Crystal	Symmetry	System	Theory	Remark	Result
C	Fd-3m	Gd on C's site, in the growth that favours it most, with chemical potentials relative to the elements of -1.3 eV for Gd and 0.12 eV for C	r2SCAN with HSE06 band edges	not converged with the cell's size; the guest's 4f shell is frozen; not checked against measurements	defect formation energy at the valence band maximum (q = +1) 17.56 eV; defect formation energy at the valence band maximum (q = 0) 18.97 eV; defect formation energy at the valence band maximum (q = -1) 21.45 eV; defect formation energy at mid-gap 18.80 eV
sinoite (disilicon dinitride oxide)	-	Zn at an interstitial site, in the growth that favours it most, with chemical potentials relative to the elements of 0 eV for Zn	r2SCAN with HSE06 band edges	a lower state may be missing; not checked against measurements	defect formation energy at the valence band maximum (q = +1) 0.11 eV; defect formation energy at the valence band maximum (q = 0) 3.60 eV; defect formation energy at the valence band maximum (q = -1) 9.78 eV; defect formation energy at the valence band maximum (q = -2) 15.18 eV; defect formation energy at mid-gap 3.42 eV
HfZrO4	Cmmm	Ti on Zr's site, in the growth that favours it most, with chemical potentials relative to the elements of -7.8 eV for Ti and -9.04 eV for Zr	r2SCAN with HSE06 band edges + a polaron self-interaction correction	the host itself is unstable; the chemical potentials are unsure; not checked against measurements	defect formation energy at the valence band maximum (q = +1) -0.42 eV
indium antimonide	-	Si at an interstitial site, in the growth that favours it most, with chemical potentials relative to the elements of 0 eV for Si	r2SCAN+rVV10 with HSE06 band edges	an unsure finite-size correction; a lower state may be missing; not checked against measurements	defect formation energy at the valence band maximum (q = +2) 1.91 eV; defect formation energy at mid-gap 2.27 eV
zinc-blende Ge0.5Si0.5	-	C on the Si site, in the growth that favours it most, with chemical potentials relative to the elements of -0.59 eV for C and 0 eV for Si	r2SCAN with HSE06 band edges	the defect may not keep this charge in a larger cell; not checked against measurements	defect formation energy at the valence band maximum (q = -1) 4.36 eV; defect formation energy at the valence band maximum (q = -2) 6.10 eV
molybdenite (molybdenum disulphide)	P63/mmc	K on the Mo site, in the growth that favours it most, with chemical potentials relative to the elements of -2.29 eV for K and -2.79 eV for Mo	r2SCAN+rVV10 with HSE06 band edges	not converged with the cell's size; a lower state may be missing; not checked against measurements	defect formation energy at the valence band maximum (q = -2) 7.95 eV; defect formation energy at mid-gap 6.47 eV
alpha-GeSe	Pnma	In on Ge's site, in the growth that favours it most, with chemical potentials relative to the elements of -1.24 eV for In and 0 eV for Ge	r2SCAN+rVV10 with HSE06 band edges	not checked against measurements	defect formation energy at the valence band maximum (q = 0) 1.20 eV; defect formation energy at the valence band maximum (q = -1) 1.53 eV; defect formation energy at mid-gap 0.85 eV
B-tantala	-	Ag on the Ta site, in the growth that favours it most, with chemical potentials relative to the elements of 0 eV for Ag and -8.07 eV for Ta	r2SCAN with HSE06 band edges	not checked against measurements	defect formation energy at the valence band maximum (q = +3) 1.98 eV; defect formation energy at the valence band maximum (q = +2) 3.61 eV; defect formation energy at the valence band maximum (q = +1) 4.76 eV; defect formation energy at the valence band maximum (q = 0) 5.76 eV; defect formation energy at the valence band maximum (q = -1) 7.05 eV; defect formation energy at the valence band maximum (q = -2) 8.61 eV
alpha-quartz germania	P3121	Ru on the Ge site, in the growth that favours it most, with chemical potentials relative to the elements of 0 eV for Ru and -1.69 eV for Ge	r2SCAN with HSE06 band edges	not checked against measurements	defect formation energy at the valence band maximum (q = +2) -1.82 eV; defect formation energy at the valence band maximum (q = +1) -0.14 eV; defect formation energy at the valence band maximum (q = 0) 2.83 eV; defect formation energy at the valence band maximum (q = -1) 7.63 eV; defect formation energy at the valence band maximum (q = -2) 12.65 eV; defect formation energy at mid-gap 2.60 eV
γ-indium monoselenide	R3m	Ta at an interstitial site, in the growth that favours it most, with chemical potentials relative to the elements of -0.36 eV for Ta	r2SCAN+rVV10 with HSE06 band edges	a lower state may be missing; not checked against measurements	defect formation energy at the valence band maximum (q = +2) 2.09 eV; defect formation energy at the valence band maximum (q = +1) 2.96 eV; defect formation energy at the valence band maximum (q = 0) 3.88 eV; defect formation energy at the valence band maximum (q = -1) 4.82 eV; defect formation energy at the valence band maximum (q = -2) 6.61 eV; defect formation energy at mid-gap 3.25 eV
B-niobium(V) oxide	-	P on the Nb site, in the growth that favours it most, with chemical potentials relative to the elements of -1 eV for P and -2.13 eV for Nb	r2SCAN with HSE06 band edges	not checked against measurements	defect formation energy at the valence band maximum (q = +4) -2.36 eV; defect formation energy at the valence band maximum (q = +3) -0.65 eV; defect formation energy at the valence band maximum (q = +2) 0.01 eV; defect formation energy at the valence band maximum (q = 0) 2.97 eV; defect formation energy at the valence band maximum (q = -1) 7.20 eV; defect formation energy at the valence band maximum (q = -2) 10.83 eV
monoclinic zirconium dioxide	P21/c	Na at an interstitial site, in the growth that favours it most, with chemical potentials relative to the elements of -0.1 eV for Na	r2SCAN with HSE06 band edges + a polaron self-interaction correction	a lower state may be missing; not checked against measurements	defect formation energy at the valence band maximum (q = 0) 2.86 eV
tetragonal PTO	P4mm	W on the Pb site, in the growth that favours it most, with chemical potentials relative to the elements of -1.73 eV for W and 0 eV for Pb	r2SCAN with HSE06 band edges	not checked against measurements	defect formation energy at the valence band maximum (q = +4) -3.32 eV; defect formation energy at the valence band maximum (q = +3) -2.33 eV; defect formation energy at the valence band maximum (q = +2) -0.32 eV; defect formation energy at mid-gap 2.26 eV
rhombohedral yttrium oxyfluoride	-	Si on the O site, in the growth that favours it most, with chemical potentials relative to the elements of -0.2 eV for Si and -5.53 eV for O	r2SCAN with HSE06 band edges	an unsure finite-size correction; not checked against measurements	defect formation energy at the valence band maximum (q = +6) -17.24 eV; defect formation energy at the valence band maximum (q = +5) -13.27 eV; defect formation energy at the valence band maximum (q = +4) -9.53 eV; defect formation energy at the valence band maximum (q = +3) -5.63 eV; defect formation energy at the valence band maximum (q = -4) 28.75 eV; defect formation energy at mid-gap 2.68 eV
ferroelectric lithium niobate	-	W on the Li site, in the growth that favours it most, with chemical potentials relative to the elements of 0 eV for W and -2.22 eV for Li	r2SCAN with HSE06 band edges	not checked against measurements	defect formation energy at the valence band maximum (q = +4) -13.30 eV; defect formation energy at the valence band maximum (q = +3) -9.70 eV; defect formation energy at the valence band maximum (q = +2) -6.00 eV; defect formation energy at the valence band maximum (q = +1) -2.18 eV; defect formation energy at the valence band maximum (q = 0) 1.83 eV; defect formation energy at the valence band maximum (q = -1) 5.80 eV
hexagonal lanthana	-	Ni on the La site, in the growth that favours it most, with chemical potentials relative to the elements of -1.12 eV for Ni and -7.03 eV for La	r2SCAN with HSE06 band edges	not checked against measurements	defect formation energy at the valence band maximum (q = -3) 11.49 eV; defect formation energy at mid-gap 1.36 eV
tausonite (STO)	-	W on the Sr site, in the growth that favours it most, with chemical potentials relative to the elements of 0 eV for W and -3.9 eV for Sr	r2SCAN with HSE06 band edges + a polaron self-interaction correction	not checked against measurements	defect formation energy at the valence band maximum (q = +3) -6.29 eV
zinc oxide	-	C at an interstitial site, in the growth that favours it most, with chemical potentials relative to the elements of 0 eV for C	r2SCAN with HSE06 band edges	a lower state may be missing; an unsure finite-size correction; not checked against measurements	defect formation energy at the valence band maximum (q = +4) -1.52 eV
indium phosphide	-	Cu at an interstitial site, in the growth that favours it most, with chemical potentials relative to the elements of 0 eV for Cu	r2SCAN+rVV10 with HSE06 band edges + a hydrogenic model with r2SCAN's band mass	a lower state may be missing; not checked against measurements	defect formation energy at the valence band maximum (q = 0) 1.73 eV
aluminum antimonide	-	Mg on the Al site, in the growth that favours it most, with chemical potentials relative to the elements of -0.82 eV for Mg and -0.48 eV for Al	r2SCAN+rVV10 with HSE06 band edges	not checked against measurements	defect formation energy at the valence band maximum (q = -1) 1.17 eV; defect formation energy at mid-gap 0.30 eV
4H-silicon carbide	-	K on the Si site, on the 2a site with 4 C neighbours at a mean 1.88 Å, in the growth that favours it most, with chemical potentials relative to the elements of 0 eV for K and -0.53 eV for Si	r2SCAN with HSE06 band edges	not converged with the cell's size; not checked against measurements	defect formation energy at the valence band maximum (q = +1) 7.61 eV; defect formation energy at the valence band maximum (q = 0) 8.88 eV; defect formation energy at the valence band maximum (q = -1) 10.69 eV; defect formation energy at the valence band maximum (q = -2) 12.96 eV; defect formation energy at mid-gap 8.88 eV
GeSi3	P-4m2	Ni on Si's site, an ordered alloy, on the 1c site with 4 Si neighbours at a mean 2.36 Å, in the growth that favours it most, with chemical potentials relative to the elements of -1.05 eV for Ni and 0 eV for Si	r2SCAN with HSE06 band edges	an unsure finite-size correction; not checked against measurements	defect formation energy at the valence band maximum (q = -3) 6.00 eV
tetragonal hafnia	-	Bi on the Hf site, with chemical potentials relative to the elements of 0 eV for Bi and 0 eV for Hf	r2SCAN with HSE06 band edges	not checked against measurements	defect formation energy at the valence band maximum (q = +1) 6.91 eV; defect formation energy at the valence band maximum (q = 0) 9.09 eV; defect formation energy at the valence band maximum (q = -1) 11.01 eV; defect formation energy at mid-gap 7.83 eV
aluminum arsenide	-	Zr on the Al site, in the growth that favours it most, with chemical potentials relative to the elements of -2.46 eV for Zr and -1.04 eV for Al	r2SCAN with HSE06 band edges + a polaron self-interaction correction	not checked against measurements	defect formation energy at the valence band maximum (q = 0) 2.47 eV
alpha-germanium telluride	-	As at an interstitial site, in the growth that favours it most, with chemical potentials relative to the elements of -0.05 eV for As	r2SCAN+rVV10 with HSE06 band edges	a lower state may be missing; not checked against measurements	defect formation energy at the valence band maximum (q = +3) 2.47 eV; defect formation energy at the valence band maximum (q = +1) 2.15 eV; defect formation energy at the valence band maximum (q = 0) 2.27 eV; defect formation energy at the valence band maximum (q = -1) 2.42 eV; defect formation energy at mid-gap 2.06 eV
bixbyite In2O3	Ia-3	Si on O's site, in the growth that favours it most, with chemical potentials relative to the elements of -3.03 eV for Si and -3.07 eV for O	r2SCAN with HSE06 band edges	an unsure finite-size correction; not checked against measurements	defect formation energy at the valence band maximum (q = +6) -9.21 eV; defect formation energy at the valence band maximum (q = +5) -7.43 eV; defect formation energy at the valence band maximum (q = +4) -5.72 eV; defect formation energy at mid-gap -1.40 eV
GaAl7N8	Cm	Y on Al's site, an ordered alloy, on the 2a site with 4 N neighbours at a mean 1.90 Å, in the growth that favours it most, with chemical potentials relative to the elements of -2.62 eV for Y and -1.96 eV for Al	r2SCAN with HSE06 band edges + a polaron self-interaction correction	not converged with the cell's size; not checked against measurements	defect formation energy at the valence band maximum (q = +1) 1.70 eV
ZnTe	F-43m	interstitial P, in the growth that favours it most, with chemical potentials relative to the elements of 0 eV for P	r2SCAN+rVV10 with HSE06 band edges + a polaron self-interaction correction	a lower state may be missing; not checked against measurements	defect formation energy at the valence band maximum (q = 0) 2.98 eV
α-aluminum oxide	R-3c	H at an interstitial site, in the growth that favours it most, with chemical potentials relative to the elements of -0.71 eV for H	r2SCAN with HSE06 band edges	not checked against measurements	defect formation energy at the valence band maximum (q = +1) -1.58 eV; defect formation energy at the valence band maximum (q = 0) 4.34 eV; defect formation energy at the valence band maximum (q = -1) 9.43 eV; defect formation energy at mid-gap 2.48 eV
2H-tungsten disulfide	P63/mmc	Ge on the S site, in the growth that favours it most, with chemical potentials relative to the elements of 0 eV for Ge and -1.37 eV for S	r2SCAN+rVV10 with HSE06 band edges	not checked against measurements	defect formation energy at the valence band maximum (q = 0) 2.73 eV; defect formation energy at the valence band maximum (q = -1) 2.77 eV; defect formation energy at the valence band maximum (q = -2) 3.81 eV; defect formation energy at mid-gap 1.98 eV
germanium	-	N at an interstitial site, in the growth that favours it most, with chemical potentials relative to the elements of -1.03 eV for N	r2SCAN with HSE06 band edges + a hydrogenic model with r2SCAN's band mass	an unsure finite-size correction; a lower state may be missing; not checked against measurements	defect formation energy at the valence band maximum (q = 0) 4.07 eV
ZnInGaO4	R3m	H on O's site, on the 3a site with 1 Ga + 3 Zn neighbours at a mean 1.98 Å, in the growth that favours it most, with chemical potentials relative to the elements of -0.71 eV for H and -3.07 eV for O	r2SCAN with HSE06 band edges	not checked against measurements	defect formation energy at the valence band maximum (q = +1) -1.56 eV; defect formation energy at mid-gap -0.05 eV